Computed values

HSE06 on r2SCAN geometries predicts that an O atom (neighbours Ga at 1.93 Å (which has 5 O), Ga at 1.93 Å (5 O), In at 2.09 Å (5 O); 3.69 Å from the defect) at an O vacancy (charge +1; the missing O was bonded to 1 In, 1 Ga and 1 Zn; nearest metals In at 2.3 Å, Zn at 2.3 Å, Ga at 2.6 Å, Zn at 3.2 Å and Ga at 3.6 Å) in amorphous InGaZnO_x (In/Ga/Zn molar ratio 1/3/2) (remark: a learned potential made the glass; it may ionize in a larger cell; this form is never the stable one in HSE06) has a s-orbital spin population in the atom's PAW sphere of 0.007 electrons and a p-orbital spin population in the atom's PAW sphere of 0.064 electrons. LC-ωPBE-D3(BJ)/SMD//B3LYP-D4 predicts that the aqueous cleavage of the Zn-O bond of Zn(OH)(H2O)2-OZn(OH)(H2O)2 (a cluster model of an oxide of In, Ga, Zn or Sn, such as IGZO or ITO) by HF with H3O⁺ (route starting with metal binding of the new group, in 1 M pre-associated etchant with 3 extra explicit solvent waters) (remark: this method missed its lab check; the metal has fewer neighbors than in many solids, so may react far more easily than its film; the metal may hold too few waters; ωB97M-V's barriers on metals are below measured ones; forms with a further bridge, which can be much lower, were left out) has an overall free-energy barrier ΔG‡ (25 °C, largest climb from the reactants or any earlier minimum) of 33.2 kJ mol⁻¹ and a log10(k_Eyring/s⁻¹) per bond at 25 °C with 1 mol/L pre-associated etchant of 7.0. HSE06 on r2SCAN geometries gives a Zn atom (bonded to 4 O; 3.56 Å from the defect) at an O vacancy (charge +2; the missing O was bonded to 1 In, 1 Ga and 1 Zn; nearest metals In at 2.6 Å, Zn at 2.7 Å, Zn at 2.8 Å, Ga at 2.9 Å and In at 3.1 Å) in a-InGaZnO4 (cooling rate 270 K/ps) (remark: such values missed their lab check; a learned potential made the glass; includes a lasting rearrangement of the glass) a ⁶⁷Zn NMR quadrupolar coupling parameter C_Q of -20.5 MHz. harmonic transition-state theory on RPBE//rev-vdW-DF2 gives the dissociation of adsorbed cyclo[CH(SiCl)CHCHCHCH] into adsorbed Cp and SiCl on Si-terminated IrSi(011) (lattice parameters b < a < c) a log10(k_f/s⁻¹) at 200 °C of 7.4, a log10(k_f/s⁻¹) at 300 °C of 8.4, a log10(k_f/s⁻¹) at 400 °C of 9.2 and a lg(k_rev/s⁻¹) at 300 °C, site-normalised, unit coverages of 5.8. rev-vdW-DF2 gives cyclo[C(CHC)CCHCHCCH(O)](ads) → CCHCHCC(CHC)CHO(ads) on Ru(10-15) (remark: this method missed its lab check) a transition-state energy relative to the adsorbed reactant of 1.07 eV. transition-state theory on r2SCAN+rVV10 predicts that the reaction O-H* + RuO4 → O-RuO3(OH)* at a full inhibitor layer of benzotriazole (bound by benzotriazole + OH* → C6H4N3* + H2O; 2.1 per nm²) on amorphous SiO2 with 4.1 OH/nm² (10 Pa gas pressure, 1.45 nm² cell) (remark: not checked against measurements; one patch of a glass that a learned potential made; the slab has a lower form; with estimated vibrations) has a log10 of the frequency factor for reaction of the adsorbed molecule in s⁻¹ at 250 °C of 11.2 and a log10 of the surface reaction rate constant relative to the adsorbed state, k in s⁻¹, T = 250 °C of -2.0. r2SCAN predicts that a Ga atom (bonded to 4 O; 2.56 Å from the defect) at interstitial H (charge +1; as a hydroxyl; nearest metals Ga at 2.4 Å, Ga at 2.6 Å, Zn at 2.6 Å, Zn at 2.6 Å and Zn at 2.6 Å) in gallium zinc oxide (amorphous, 1 Ga per 1 Zn) (remark: not checked against measurements; a learned potential made the glass; includes a lasting rearrangement of the glass; without the cell's charged background, about 0.2 eV higher per unit of positive charge; with the core hole its sign may differ) has a Ga 1s XPS binding energy shift (initial-state approximation) referenced to the mean of all Ga sites in the defect-free film of 0.15 eV and an initial-state chemical shift of the Ga 1s XPS binding energy from the same atom's defect-free value of -0.42 eV. scalar-relativistic LDA gives an isolated system of one neutral chromium atom and one neutral niobium atom (lowest-energy electronic solution found, classical scattering integral over the repulsive part of the pair potential, energy as E_CM) (remark: not checked against measurements) a diffusion cross section at 100 eV of 3.47 Å², a diffusion cross section at 300 eV of 2.31 Å², a diffusion cross section at 1000 eV of 1.33 Å² and a diffusion cross section at 3000 eV of 0.681 Å². scalar-relativistic PBE0 predicts that an isolated system of one neutral beryllium atom and one neutral hafnium atom (pair energy minus the sum of the isolated-atom energies, lowest state found) (remark: not checked against measurements) has a V(r = 0.45 Å) of 633.5 eV, a V(r = 0.5 Å) of 461.8 eV and a V(r = 0.6 Å) of 260.7 eV. optB88-vdW//rev-vdW-DF2 gives Co/Si-terminated CoSi(100) with adsorbed SiCH3 (remark: the same calculation in rev-vdW-DF2 missed its lab check) an E_f [CH4(g)/SiH4(g)/H2(g) reference] of -0.18 eV. RPBE//r2SCAN+rVV10 predicts that the reaction SiH4(g) + Cl* → H* + SiH3Cl(g) (exchange with a surface group; the two bonds swap partners) at a surface Si atom on Cl-covered Si(001)-2×1, strained by −3.0% in its plane (2.22 nm² cell) (remark: not checked against measurements) has a surface reaction barrier from the adsorbed reactant, E_act of 2.14 eV, a relative energy of the transition state (zero = separated reactants) of 2.25 eV and a reverse barrier from the adsorbed products of 1.21 eV. r2SCAN on r2SCAN+rVV10 geometries gives a surface Cu atom (bonded to 9 Cu, and to Al of the adsorbate; level with the adsorbate-free surface's top heavy atom; one of 2 alike) beside intact adsorbed AlMe3 on bare Cu(111) surface (coverage 1.14 × 10¹⁴ cm⁻²) a Bader charge on Cu in the ground state of -0.13 e and a Bader charge on core-ionised Cu, counting the hole's positive charge of 0.38 e. rev-vdW-DF2//r2SCAN+rVV10 gives the reaction Ag(CF3COO)* → Ag vacancy + Ag(CF3COO)(g) at a top Ag atom (originally bonded to 4 Cl) on AgCl surface with (100) orientation (1.81 nm^2 surface supercell) (remark: not checked against measurements; the whole slab distorted, so it may not be the real surface) an E_des of the etch product of 2.32 eV. r2SCAN predicts that P-3m1 Pt2Al3(01-12) with 8.0 O atoms per nm², deposited at random and annealed (averaged over 2 configurations, surface cell area 151 Å²) has a mean Al-O bond length between added atoms and substrate of 1.77 Å and a mean Pt-O bond length between added atoms and substrate of 2.28 Å. HSE06 gives t-phase Hf0.25Zr0.75O2 (space group P42/nmc) (zero pressure, one Zr24Hf8O64 SQS) a computed E_g of 5.84 eV. PBE0-D3(BJ)//ωB97X-D3(BJ) gives gaseous NiCl2(AsH3) (name: (arsine)dichloronickel) (remark: not checked against measurements) a VIE of 9.56 eV, an adiabatic ionization potential of 9.12 eV, a vertical electron affinity (VEA) of 2.21 eV, an AEA of 2.41 eV and a vertical detachment energy of the anion of 2.64 eV. r2SCAN+rVV10 predicts that the reaction InCl3* + PMe3(g) → InCl3(PMe3)* at a top In atom (originally bonded to 5 O) on bare (111) facet of bixbyite-structured In2O3 (1.78 nm^2 surface supercell) (remark: not checked against measurements; a state may be metastable; the last uptake includes an O atom's return to its site) has a ΔE_rxn for the ligand-uptake step of -0.95 eV. RPBE//rev-vdW-DF2 gives H* on Si-terminated CoSi2(111) with SiCl* preadsorbed at a coverage of 5.4 nm⁻² (cell cross-section 1.12 nm^2) (remark: the same calculation in rev-vdW-DF2 missed its lab check on clean surfaces) a formation energy referenced to gas-phase H2 of -0.08 eV and a shift in adsorption energy vs. the clean surface (positive if weaker) of 0.19 eV. r2SCAN+rVV10 predicts that CaTiO3 with the perovskite structure ((001)-oriented film under -2% biaxial strain, space group Pm) (remark: not checked against measurements) has an avg. bond distance for Ca of 2.433 Å, a min. Ca bond length of 2.278 Å, a CN_eff(Ca) of 7.5, a Δr_max(Ca) from the ideal site of 0.30 Å, an avg. bond distance for Ti of 1.933 Å and a min. Ti bond length of 1.887 Å. ωB97M-V//ωB97X-D3(BJ) gives the gas-phase ligand exchange MoCl5 + SiH3N(CH3)2 → Mo(N(CH3)2)Cl4 + SiH3Cl a κ_Eck at 100 °C for the highest-lying TS of 1, a κ_Eck at 200 °C for the highest-lying TS of 1, a κ_Eck at 300 °C for the highest-lying TS of 1 and a κ_Eck at 400 °C for the highest-lying TS of 1. r2SCAN+rVV10 gives one Mo atom on free-standing monolayer 1H-MoS2 with one S vacancy in the upper face, at 2% biaxial tension (where it lands from above) a Bader charge of Mo of 0.58 e, a Hirshfeld-partitioned spin magnetization on Mo of 2.08 μB, a net spin magnetization of 2 μB and a smallest Mo···Mo distance of 2.53 Å. ωB97M-V/C-PCM//B3LYP-D4 predicts that the aqueous cleavage of the Si-O bond of Si(OH)3-OH by HF2⁻ with NH4⁺ (with 3 extra water molecules treated explicitly, 1 mol L⁻¹ preassembled etchant, via an associative pathway) (remark: this method missed its lab check; in ωB97M-V/SMD it lies below a neighboring minimum, so is no barrier from that side) has a Gibbs free energy of the second transition state (H transfer) relative to the separated reactants at 25 °C of 38.6 kJ mol⁻¹. PBE0-D3(BJ)//ωB97X-D3(BJ) predicts that gas-phase negative ion formation via e⁻ + CF2BrCF2Br → CF2BrCFBr + F⁻ (parent molecule: 1,2-dibromotetrafluoroethane) (remark: not checked against measurements) has a thermodynamic threshold (T = 0 K) of 1.48 eV. harmonic transition-state theory on optB88-vdW//rev-vdW-DF2 predicts that the dissociation of adsorbed CH2CO into adsorbed CH2C and O on Mo(111) (remark: the same calculation in rev-vdW-DF2 missed its lab check on barriers) has a log10(k_f/s⁻¹) at 200 °C of 8.3, a log10(k_f/s⁻¹) at 300 °C of 9.1, a log10(k_f/s⁻¹) at 400 °C of 9.7, a lg(k_rev/s⁻¹) at 300 °C, site-normalised, unit coverages of -0.3 and a common logarithm of the reaction probability per molecule striking the surface from the gas at 300 °C of 0.0. r2SCAN+rVV10 predicts that adsorbed H2O2 on bare Ti(0001) (coverage 0.84 per nm², reacted: split into 2 × OH (on Ti), 1 O-O bond opened) (remark: the slab's magnetism is unchecked; the slab's magnetism is probably much exaggerated) has a work function shift upon adsorption of -0.64 eV and an adsorbate spin magnetic moment from Hirshfeld partitioning (absolute value) of 0.16 μB. HSE06-D3//r2SCAN+rVV10 gives hexafluoroacetylacetone (enol) adsorbed on bare rutile SnO2(110) (coverage 0.78 per nm², reacted: split into C5HO2F6 (on Sn) and H (on O), 1 O-H bond opened) (remark: not checked against measurements; depends on the slab's thickness; other products may be lower) an energy of reactive adsorption from the gas phase, negative for exothermic adsorption of -3.05 eV. PBEsol predicts that non-polar orthorhombic (Pbcn) HfO2 with Al on 6.25% of the cation sites and compensating vacancies on 1.56% of the O sites (clamped to the polar phase's (111) plane at +2% biaxial strain, in its own lowest orientation, one quasi-random Hf30Al2O63 cell) (remark: not checked against measurements) has a computed E_g (counting any defect levels) of 4.11 eV. HSE06 predicts that wurtzite AlN co-doped with Mg (4.17% of cation sites) and Si (4.17% of cation sites) (zero pressure, one Al44Mg2Si2N48 SQS) (remark: this method missed its lab check) has a computed E_g (counting any defect levels) of 5.37 eV. PBEsol gives the hcp Os(0001) / bcc W(110) junction (listed from the bottom up, matched at 15:14 surface cells, strained by up to 1%, each crystal's close-packed rows turned from the last one's by 11°) (remark: the same calculation in r2SCAN missed its lab check; an idealized interface) a W_ad (W on Os) of 5.81 J/m2. LAK gives damiaoite (PtIn2) (remark: not checked against measurements) a total Fermi surface area, summed over both spins of 31.9 Å⁻², an average Fermi velocity of 12.4 ×10⁵ m/s and a density of states at the Fermi level of 0.364 states/(eV atom). a collision-limit estimate on CCSD(T)//PBE0-D3(BJ) predicts that the gas-phase reaction SnH2(AsH3) → SnH2 + AsH3 (remark: not checked against measurements) has a log10 of the upper limit to the high-pressure-limit rate constant (s⁻¹) at 200 °C of 10.9, a log10 of the upper limit to the high-pressure-limit rate constant (s⁻¹) at 300 °C of 11.7 and a log10 of the upper limit to the high-pressure-limit rate constant (s⁻¹) at 400 °C of 12.3. optB88-vdW//r2SCAN+rVV10 predicts that the reaction O-H* + Hf(NMe2)4 → O-Hf(NMe2)3* + HNMe2 (Hf(NMe2)4 = tetrakis(dimethylamido)hafnium) at a full inhibitor layer of ethanol (bound by EtOH + OH* → C2H5O* + H2O; 5.9 per nm²), less one molecule per cell, on amorphous HfO2 with 6.7 OH/nm² (simulation cell cross-section 1.19 nm²) (remark: not checked against measurements; one patch of a glass that a learned potential made; the separated products may be too high) has an overall energy change of reaction from isolated reactants to isolated products of -0.20 eV.